| crystal | symmetry | method | result | lab value |
|---|---|---|---|---|
| D8m W5Si3 | - | DFT (r2SCAN) | crystallographic density Dx 14.59 g/cm3; energy relative to competing phases 18 meV/atom; cohesive energy 6.89 eV/atom; N(EF) 0.46 per eV per atom | density = 14.56 g/cm³ (W5Si3-type, D8m, X-ray) |
| CsRbPd2Cl6 | Fm-3m | r2SCAN+rVV10 | crystallographic density Dx 4.42 g/cm3; energy relative to competing phases 1 meV/atom; cohesive energy 3.25 eV/atom; N(EF) 0.25 per eV per atom | - |
| rhombohedral HfTaInC | R3m | DFT (r2SCAN) | theoretical electronic band gap 0.0 eV | - |
| orthorhombic Rb2PtAs2 | Cmcm | DFT (r2SCAN) | crystallographic density Dx 5.54 g/cm3; cohesive energy 3.20 eV/atom | - |